First-principles data

[r²SCAN] Pd3NiSb8 (space group R-3), (0001) surface, 11.1 Å film: average nearest-neighbor distance ⟨d_NN⟩ = 2.640 Å, slab thickness between the outermost nuclei = 10.12 Å, minimum nearest-neighbour distance = 2.556 Å